compound & symmetry & case & functional & result \\
\hline
NbNi₂ & Immm, No. 71 & - & DFT-PBEsol & lowest Γ-point phonon frequency excluding acoustic modes (imaginary reported as negative) 167.7 1/cm \\
ordered Cd₀.₆Mg₀.₄Se₀.₂Te₀.₈ & R3m, No. 160 & - & PET-OMat-S (machine-learned potential) & lowest Γ-point phonon frequency excluding acoustic modes (imaginary reported as negative) 19.08 1/cm; lattice thermal conductivity (κ_xx + κ_yy + κ_zz)/3 at room temperature 4.143 W/m-K; phonon thermal conductivity perpendicular to the c-axis at room temperature 4.400 W/m-K; average lattice thermal conductivity of the isotopically pure crystal at room temperature 4.229 W/m-K \\
gallium arsenide & P4₂/mnm, No. 136 & ε_biax = +2.4% in the (001) plane & PET-OMat-S (machine-learned potential) & lowest Γ-point phonon frequency excluding acoustic modes (imaginary reported as negative) 33.64 1/cm \\
Cu₂SnTe₃ & Imm2, No. 44 & P = 4.5 GPa & DFT-PBEsol & lowest Γ-point phonon frequency excluding acoustic modes (imaginary reported as negative) 36.74 1/cm \\